First-principles data

With HSE06, we obtain for cubic Cr4SnS8 (F-43m, no. 216) a theoretical Eg^dir of 0.91 eV.
Calculations on the (001) surface plane of orthorhombic TiFe14Si (Cmmm, no. 65) with r2SCAN yield a surface energy per unit area of 2.26 J/m^2.
Measurements on GeO2 (amorphous) find a density of 3.63 g/cm³ (290 K). Measurements on GeO2 (phase not stated) find a cohesive energy of 5.01 eV per atom (heats of formation). Calculations on α-cristobalite GeO2 with r2SCAN yield a mass density of 3.94 g/cm^3, an energy above the convex hull of competing phases of 72 meV/atom and a cohesive energy of 4.93 eV/atom.
Calculations on the (100) surface plane of orthorhombic Mn5Co6Si (Immm, no. 71) with r2SCAN yield a vacuum work function of 4.47 eV.
Calculations on orthorhombic Gd2ICl5 (Amm2, no. 38) with r2SCAN yield a compression modulus of 17 GPa.
Calculations on rhombohedral Li2Mg3Si2 (R3m, no. 160) (gap: own, wavelength: 589, thickness: 500) with r²SCAN with independent particles and r²SCANh's gap, at long wavelengths yield an independent-particle refractive index in the long-wavelength limit of 3.627 and a Δn(ω→0) in the IPA of 0.057.
With r2SCAN, we obtain for monoclinic Cu2ZnSiTeSe3 (Cm, no. 8) a formation energy of -0.41 eV/atom.
Calculations on LaMg3Ga2 (Cmmm) with r2SCAN yield an average volume per atom of 23.1 Å3/atom.